Simulation summary

LDA (VWN) run on NdRh6Ge4 in P-6m2 finished: density of states within about 0.4 eV of the Fermi level = 1.970 states/eV per atom
BLYP run on La3YAu4Ge4 in C2/m finished: density of states within about 0.4 eV of the Fermi level = 0.476 states/eV per atom
r2SCAN+rVV10 run on ordered MnGa0.25Al0.75 in Pmmm, in the ferromagnetic phase finished: density of states within about 0.4 eV of the Fermi level = 0.510 states/eV per atom, spin polarisation near the Fermi level = -37.13 %, largest spin moment on one atom = 2.917 μB
r2SCAN run on MgHfZnCd in Amm2 finished: density of states within about 0.4 eV of the Fermi level = 0.366 states/eV per atom, energy relative to the Pmmm order = -14.94 meV/atom
rev-vdW-DF2 run on HfSnS2Te2 in Imma, biaxial ε∥ = +1.2%, (001) plane finished: density of states within about 0.4 eV of the Fermi level = 0.368 states/eV per atom, energy relative to the unstrained cell = 1.246 meV/atom, mean in-plane stress, positive in tension = 0.578 GPa
PBEsol run on Co3Ni3Al5Ge in Cmm2 finished: density of states within about 0.4 eV of the Fermi level = 0.516 states/eV per atom, spin polarisation near the Fermi level = 0.57 %, largest spin moment on one atom = 0.509 μB
LDA run on ordered TiPdCuGa0.5Al0.25In0.25 in I-42m finished: density of states within about 0.4 eV of the Fermi level = 0.489 states/eV per atom
vdW-DF2 run on RhCoPtAl in Pmmm, spins parallel (remark: doubtful: it relaxed to a cell whose proportions differ from the given one's by over 8%) finished: density of states within about 0.4 eV of the Fermi level = 1.157 states/eV per atom, spin polarisation near the Fermi level = -46.71 %, largest spin moment on one atom = 1.766 μB
vdW-DF2 run on CaZn7O12 in Im-3, +3% (001) biaxial strain, out-of-plane dimension fixed finished: density of states within about 0.4 eV of the Fermi level = 0.963 states/eV per atom
MS1 run on Ti3C2Si in P63/mmc, biaxial ε∥ = +3%, (10-10) plane finished: density of states within about 0.4 eV of the Fermi level = 0.317 states/eV per atom
TM run on Ni5Co2SiGe3 in P3m1 finished: density of states within about 0.4 eV of the Fermi level = 0.676 states/eV per atom
r2SCAN run on Ni7CoIn4 in P-6m2 finished: density of states within about 0.4 eV of the Fermi level = 0.791 states/eV per atom, spin polarisation near the Fermi level = -19.64 %, largest spin moment on one atom = 1.574 μB
PBEsol run on CoAuAg4Sn6 in P-3m1 finished: density of states within about 0.4 eV of the Fermi level = 0.458 states/eV per atom
HSE06 run on Hf4Fe4Cu2Rh2AlIn3 in Fmm2, -1% biaxial strain in the (001) plane finished: density of states within about 0.4 eV of the Fermi level = 0.249 states/eV per atom, spin polarisation near the Fermi level = 11.55 %, largest spin moment on one atom = 2.745 μB
PBEsol run on MgVN2 in R-3m, spins alternating (10-11) planes finished: density of states within about 0.4 eV of the Fermi level = 0.488 states/eV per atom, largest spin moment on one atom = 0.000 μB, energy relative to the ferromagnetic start = -0.06 meV per V atom
rev-vdW-DF2 run on SiSb4Se7 in P-3m1, in the SiSb4Te7 lattice finished: density of states within about 0.4 eV of the Fermi level = 0.337 states/eV per atom, elastic constant C11 = 48.78 GPa, elastic constant C12 = 4.81 GPa, elastic constant C13 = -4.35 GPa, elastic constant C33 = -6.77 GPa, elastic constant C44 = 3.04 GPa